Simulation summary

When a Ga atom (bonded to 4 O; 3.04 Å from the defect) at an O vacancy holding two H (charge 0; as two H on metals; the missing O was bonded to 1 Ga and 3 Zn; nearest metals Zn at 1.7 Å, Zn at 1.9 Å, Zn at 2.5 Å, Ga at 3.1 Å and In at 3.4 Å) in glassy InGaZnO4 is calculated with DFT (r2SCAN) (remark: not checked against measurements; a learned potential made the glass; with the core hole its sign may differ), the initial-state gallium 1s core-electron binding energy minus its mean value in the film without defects is 0.10 eV and the Ga 1s binding energy shift in the initial-state approximation, relative to the same atom without the defect is -0.11 eV.